Computed values

r²SCAN on r²SCAN+rVV10 geometries predicts that a surface O atom (bonded to H and 2 Hf, and to Hf of the adsorbate; level with the adsorbate-free surface's top heavy atom) beside the adsorbed product of the step O-Hf(C5H5)(NMe2)2* + H2O → O-Hf(C5H5)(NMe2)(OH)* + HNMe2 (earlier: HfCp(NMe2)3 binds at O-H and loses NMe2 as HNMe2) on monoclinic HfO2(001) hydroxylated to 7.6 bridged OH groups/nm² (coverage = 0.95/nm2) (remark: the product may have lower forms) has a Bader charge of O (ground state) of -1.31 e and a Bader charge of O (with the core hole, counting its charge) of -0.86 e.
r²SCAN on HSE06 geometries predicts that a pair made of a F-on-O substitution and a Cl-on-O substitution in monoclinic O2Zr (P21/c) (charge -1, spin 1/2, on the O site with 3 Zr at a mean 2.09 Å and the O site with 3 Zr at a mean 2.09 Å, about C1 symmetry, nucleus: O with 4 Zr at 2.15 to 2.26 Å, 3.81 Å from the atom with the most spin) (remark: this charge is never the stable one; in a test radical the isotropic part was over 25% off the all-electron value) has an isotropic ¹⁷O hyperfine coupling a of -3.29 MHz and an axial ¹⁷O hyperfine coupling b (A∥ = a + 2b) of -3.37 MHz.
r²SCAN with half a core hole predicts that the mean spectrum of 8 random O atoms in amorphous In-Ga-O with In:Ga = 1:1 (pristine, quenched model 8, 1 eV broadening, energies calibrated against the measured ZnO peak) (remark: not checked against measurements; a learned potential made the glass) has a peak cross-section of the O K-edge absorption (1st of 2 peaks) of 0.99 Mb and a peak cross-section of the O K-edge absorption (2nd of 2 peaks) of 0.99 Mb.
B3LYP-D4/C-PCM predicts that the oxidation of the Ge–Si bond in the SiGe cluster model Ge(OH)F2-SiH3 by HO2⁻ in water (3 additional explicit water molecules, 1 M etchant, stepwise oxidation) (remark: this method missed its lab check; ωB97M-V's barriers for Ge and SiGe are far above those from measured etch rates) has a Gibbs energy rise at 25 °C (between the two points that set ωB97M-V's barrier) of 66.2 kJ/mol.
G0W0@ωB97X-D3(BJ)//ωB97X-D3(BJ) predicts that gaseous GaH3(CO) (name: carbonyltrihydridogallium) (remark: not checked against measurements) has a binding energy of occupied level 2 (counted from the highest, with levels of like energy grouped) of 13.8 eV, a binding energy of occupied level 3 (counted from the highest, with levels of like energy grouped) of 17.2 eV, a binding energy of occupied level 4 (counted from the highest, with levels of like energy grouped) of 18.0 eV, a binding energy of occupied level 5 (counted from the highest, with levels of like energy grouped) of 20.8 eV, a binding energy of occupied level 6 (counted from the highest, with levels of like energy grouped) of 25.8 eV and a binding energy of occupied level 7 (counted from the highest, with levels of like energy grouped) of 37.1 eV.
DD-RSH-CAM gives C at an interstitial site in trigonal FOY (remark: a lower state may be missing; the host's gap may be too wide; this method missed its lab check) a transition level above valence band (-1/-2) of 5.70 eV and a transition level below conduction band (-1/-2) of 2.82 eV.
PBE0-D3(BJ)//ωB97X-D3(BJ) gives the insertion reaction MoBr4 + SiF2 → Mo(SiBrF2)Br3 in the gas phase (remark: the same calculation in ωB97M-V missed its lab check on transition metals' reaction enthalpies) a reaction enthalpy at 298 K of -148.8 kJ/mol.
BEEF-vdW on rev-vdW-DF2 geometries gives an ordered monolayer of the phosphonic acid C10H6F17O3P (R-PO(OH)2 → RPO3H* + H*, R = 1H,1H,2H,2H-perfluorodecyl, H* on a surface anion) on unpassivated (110) face of rutile-structured SnO2 (1.86 × 10¹⁴ molecules/cm², 2 per cell) (remark: this kind of calculation missed its lab check; sensitive to the slab's thickness; such changes were mostly too negative; protons moved, so the layer isn't quite the equation's product) a change in work function on coating (the step in the vacuum level, with no band bending) of 0.04 eV.
r²SCAN+rVV10 with HSE06 band edges gives Pd at an interstitial site in ordered GeSe0.25S0.75 (P-1) (atomically ordered alloy, each species in equilibrium with its pure elemental phase) (remark: a lower state may be missing; not checked against measurements) a formation energy with Fermi level in mid gap of 0.39 eV and a most stable charge with Fermi level in mid gap of 0.00 e.
RPBE on r²SCAN geometries gives Ge at an interstitial site in Ni3Si (Pm-3m) (remark: not checked against measurements; it pushes an atom of Si off its site) a solution energy (against bulk Ge) of 3.31 eV.
DD-PBE0 on HSE06 geometries gives a pair made of a Si-on-Al substitution and a Ca-on-Al substitution in α-Al2O3 (R-3c) (charge -1, spin 1/2, about C1 symmetry, nucleus: Al with 6 O at 1.83 to 2.02 Å, 3.43 Å from the atom with the most spin) (remark: this charge is never the stable one; the isotropic part lacks core polarization) an isotropic ²⁷Al hyperfine coupling a of 26.0 MHz and an axial ²⁷Al hyperfine coupling b (A∥ = a + 2b) of 1.50 MHz.
DFT (r2SCAN) predicts that BP (F-43m) with 6.25% of the B atoms replaced by Be (2.7×10²¹ cm⁻³) (without spin-orbit coupling, periodic arrangement of neutral dopant atoms, undoped bulk r2SCAN cell dimensions) (remark: the same calculation in HSE06 missed its lab check) has a calculated change in the band gap on doping (between the host-like band edges) of -0.090 eV.
HSE06 on r²SCAN geometries gives an O atom (bonded to 3 Ga; 3.26 Å from the defect) at interstitial H (charge -1; as H on metal; nearest metals Ga at 1.6 Å, Ga at 2.3 Å, Ga at 3.0 Å, Ga at 3.1 Å and Ga at 3.2 Å) in amorphous Ga2O3 (a-Ga2O3) (remark: such values missed their lab check; a learned potential made the glass; usually not the lowest form at this charge) a quadrupole coupling C_Q of ¹⁷O of 6.36 MHz.
r²SCAN+rVV10 gives a top Ca atom (originally bonded to 5 O) carrying 2 Cl and 1 NH3 (the surface has 2 H on its O atoms) on clean CaO(100) surface (lateral cell area of 1.37 nm²) (remark: a state may be metastable) a Bader charge of the Ca atom of 1.57 e, a total Bader charge of the ligands of -1.66 e, an outward displacement of the Ca atom of 0.92 Å, a length of the Ca atom's shortest bond to the surface of 2.27 Å and a number of the Ca atom's remaining bonds to the surface of 3.
DFT (r2SCAN) gives P at the Ru(0001)/N-terminated WC-type TaN(0001) coincidence interface (site of lowest segregation energy, one solute atom per 1.01 nm², near-coincidence match of 16:13 surface cells, in-plane rotation 13.9°, misfit accommodated by straining TaN 2.2% and 2.2%) (remark: an idealized interface, with no sites tried inside the TaN) a shortest P-Ru distance from the solute of 2.32 Å, a shortest P-N distance from the solute of 2.75 Å, a Bader charge of the P solute of -0.12 e and a Voronoi volume of the P solute of 12.9 Å³.
PBEsol on HSE06 geometries predicts that Si on the C site in 3C-CSi (F-43m) (3C polytype, charge +1, spin 1/2, about Cs symmetry, nucleus: Si with 3 C at 1.87 to 1.88 Å and 1 Si at 2.16 Å, 2.16 Å from the atom with the most spin) (remark: the isotropic part lacks core polarization) has an isotropic ²⁹Si hyperfine coupling a of 5.96 MHz and an axial ²⁹Si hyperfine coupling b (A∥ = a + 2b) of -1.11 MHz.
DFT (r2SCAN) predicts that a Zn atom (bonded to 4 O; 2.63 Å from the defect) at an O vacancy with one H 3.6 Å away (charge -1; as H on metal; the missing O was bonded to 2 In and 1 Ga; the metals nearest to the vacant site are Zn at 1.5 Å, In at 1.9 Å, Zn at 2.1 Å, Zn at 2.6 Å and Ga at 3.0 Å) in non-crystalline InGaZnO4 formed by cooling at 270 kelvin per picosecond (remark: not checked against measurements; a learned potential made the glass; metals trap two of the electrons, and in HSE06 such forms are almost never as stable as charge +1; includes a lasting rearrangement of the glass; without the cell's charged background, about 0.2 eV higher per unit of positive charge; with the core hole its sign may differ) has an initial-state Zn 1s binding-energy shift (relative to its element's mean in the defect-free film) of 0.40 eV and an initial-state Zn 1s binding-energy shift (relative to the same atom without the defect) of 0.34 eV.
hybrid DFT (HSE06) predicts that Zr on Y's site next to a vacancy of O in cubic Y2O3 (Ia-3) (in its lowest form at each charge) (remark: the spin is unsure; not checked against measurements) has a relaxation volume (charge -1, Fermi level at the valence band top) of 0.5 Å³, a relaxation volume (charge -1, Fermi level at the conduction band bottom) of -4.1 Å³, a slope of the formation energy with tensile biaxial strain in the (001) plane (charge -1, Fermi level at the valence band top, minimum over orientations) of -11 meV/%, a slope of the formation energy with tensile biaxial strain in the (001) plane (charge -1, Fermi level at the valence band top, maximum over orientations) of 1 meV/%, a slope of the formation energy with tensile strain under uniaxial stress along [110] (charge -1, Fermi level at the valence band top, minimum over orientations) of -32 meV/% and a slope of the formation energy with tensile strain under uniaxial stress along [110] (charge -1, Fermi level at the valence band top, maximum over orientations) of 33 meV/%.
G0W0@ωB97X-D3(BJ)//ωB97X-D3(BJ) gives gaseous RhCp(chd) (name: (1,3-cyclohexadiene)(cyclopentadienyl)rhodium) (remark: not checked against measurements) a binding energy of occupied level 19 (counted from the highest, with levels of like energy grouped) of 19.3 eV, a binding energy of occupied level 20 (counted from the highest, with levels of like energy grouped) of 19.8 eV, a binding energy of occupied level 21 (counted from the highest, with levels of like energy grouped) of 22.4 eV, a binding energy of occupied level 22 (counted from the highest, with levels of like energy grouped) of 22.9 eV, a binding energy of occupied level 23 (counted from the highest, with levels of like energy grouped) of 23.6 eV and a binding energy of occupied level 24 (counted from the highest, with levels of like energy grouped) of 25.9 eV.
hybrid DFT (HSE06) predicts that Cu at an interstitial site in Si (charge 0, spin 1/2, about Td symmetry, nucleus: Cu with 10 Si at 2.42 to 2.76 Å, part of the defect and with the most spin) (remark: not checked against measurements; probably depends on the cell's size) has a quadrupole coupling eQVzz/h of ⁶³Cu of 0.00 MHz.
r²SCAN with half a core hole predicts that an O atom (neighbours Zn at 1.96 Å (which has 4 O), Zn at 1.97 Å (4 O), Zn at 1.99 Å (4 O), Zn at 2.04 Å (4 O)) in amorphous In-Zn-O with In:Zn = 1:2 (defect-free, quenched sample 2, rearranged to a lower-energy structure, broadened by 1 eV, energy axis aligned to the experimental ZnO peak) (remark: such values missed their lab check; a learned potential made the glass) has an onset of the O K-edge absorption (where the cross-section reaches 0.25 Mb) of 532.06 eV, a centroid of the O K-edge absorption (over 528 to 548 eV) of 538.87 eV, a peak energy of the O K-edge absorption (1st of 2 peaks) of 535.1 eV and a peak energy of the O K-edge absorption (2nd of 2 peaks) of 539.7 eV.
DFT (r2SCAN) gives AlNTi2 (P63/mmc) (MAX phase, [10-10] uniaxial tension, transverse stresses relaxed) a strain energy (at 15% tensile strain) of 184.9 meV/atom, a strain energy (at 17.5% tensile strain) of 232.6 meV/atom, a strain energy (at 20% tensile strain) of 281.3 meV/atom, a strain energy (at 22.5% tensile strain) of 330.0 meV/atom, a strain energy (at 25% tensile strain) of 378.5 meV/atom and a strain energy (at 27.5% tensile strain) of 426.1 meV/atom.
DFT-PBEsol predicts that HfO2 in the tetragonal P42/nmc phase with 6.25% barium and 6.25% tungsten substitution on the cation sublattice (fully relaxed, single Hf28Ba2W2O64 SQS) (remark: not checked against measurements; the tetragonal cell is distorted, and is tetragonal only on average) has a mean optical permittivity of 5.23.
HSE06-D3(BJ)//r²SCAN+rVV10 predicts that the etch step (*O)2SiF2 + HF(g) + H2O(g) → (*O)SiF3 + *OH + H2O(g) (HF breaking the Si-O back bond, with H2O as the proton's relay; once the site has reacted with 1 HF) on amorphous SiO2 with 1.4 free OH per nm² (at the Si that starts bonded to F at 1.58, F at 1.58, O at 1.59 and O at 1.60 Å, whose 1.60 Å bond breaks, 1.45 nm² cell) (remark: r2SCAN+rVV10 missed its lab check on barriers; a higher saddle may lie on the way; one patch of a glass that a learned potential made; one site of one small amorphous model; the saddle covers only a later part of the step; the saddle covers only part of the step; the saddle may be that of another motion; the surface is metastable, as it has a lower form) has a reverse barrier (from the adsorbed products) of 0.79 eV.
r²SCAN+rVV10 gives a t-Hf0.5Zr0.5O2 (100) slab in vacuum (P42/nmc, 8 cation layers) (Miller indices referred to a 3.6 × 3.6 × 5.2 Å cell, alternating Hf and Zr planes, 4 H2O adsorbed per 37 Å² cell on each surface) (remark: this method missed its lab check; the bare film is only metastable; it may have no barrier to the lower form; only metastable) an energy change from the bare film (per H2O taken up, negative if favorable) of -1.393 eV.
DFT (r2SCAN) gives Zn replacing Al at the (211) twin in θ CuAl2 (replacing the least crowded aluminum atom, one solute atom for every 0.74 nm²) (remark: not checked against measurements) a segregation energy from a substitutional site in bulk CuAl2 (negative if bound) of -0.12 eV.
B2GP-PLYP-D3(BJ)//ωB97X-D3(BJ) gives the gas-phase ion-pair formation e⁻ + MgCp(OtBu) → Mg(OtBu)⁺ (rearranged) + Cp⁻ + e⁻ (remark: not checked against measurements) a thermochemical threshold energy at 0 K of 8.82 eV.
ωB97X-D3(BJ) predicts that the reactant complex of the gas-phase ligand exchange Cu(P(CH3)3)(acac) + BH3 → CuH(P(CH3)3) + BH2OC(CH3)(CHC(CH3)(O)) (singlet; acac: acetylacetonate) has an entropy at 298 K and 1 bar relative to the separated reactants of -161.8 J/(mol K) and a total Hirshfeld charge on the first reactant's atoms of 0.40 e.
DFT (r2SCAN) gives a free-standing (100) slab, 0.72 nm thick, of SiTa2 (I4/mcm) (7-atomic-layer slab, Si termination on both surfaces, 300 K, current ∥ [010]) (remark: not checked against measurements) a ballistic conductance per width of 4.45 G₀/nm, a ballistic conductance per cross-sectional area of 0.479 ×10¹⁵ S/m², a ratio to the bulk's ballistic conductance per area of 1.16 and a ratio to the bulk's conductivity (at the same constant relaxation time) of 1.09.
PBEsol ΔSCF on r²SCAN geometries predicts that a Ta-on-Si substitution in beta-N4Si3 (P63/m) (charge -1, atom: Ta with 5 N at 1.95 to 2.67 Å, part of the defect) (remark: such values missed their lab check, which had only other elements; the ground state's spin is unsure; the frozen core may make Ta's shifts 10 to 20% too large) has a core-level Ta 4f binding-energy shift (relative to Ta on Si's site at charge +1) of -2.78 eV.
HSE06 on r²SCAN geometries predicts that an extra Ca atom in amorphous TiO2 (charge +2, Fermi level at mid-gap, mean over cells' lowest sites) (remark: not checked against measurements; a learned potential made the glass) has a solution energy (against a free Ca atom) of -8.58 eV.
PBEsol on HSE06 geometries predicts that a pair made of a N vacancy defect and a Cd-on-Ga substitution in GaN (charge state +1, total spin 1/2, point group approx. Cs) (remark: this charge is never the stable one) has a net spin on all the Cd atoms of 0.15 electrons, a net spin on all the Ga atoms of 0.44 electrons and a net spin on all the N atoms of 0.41 electrons.